Calculated properties

Cs₃O₃Sb (#198), (100) face, outermost layer O, subsurface Cs, SbO and O, from the bulk band edges
functional: r2SCAN+rVV10
ionization potential: 4.43 eV

Ba₂In₂O₆Sr (#139), (103) face, outermost layer Ba, subsurface O, from the bulk band edges
functional: DFT-HSE06
ionization potential: 3.83 eV